Simulation summary

NbWV4 in F-43m was studied in HSE06, where its volume equals 14.4 Å³ per atom.

Within EAM (force field), PtNi₃Co₂Fe₂ in Fmmm is found to have a volume of 11.4 Å³ per atom.

LiLa₅S₈ in I-4 was studied in PBEsol, where its volume equals 22.5 Å³ per atom.

Cd₄MgAgLa in P4/mmm was studied in LDA, where its volume equals 23.1 Å³ per atom.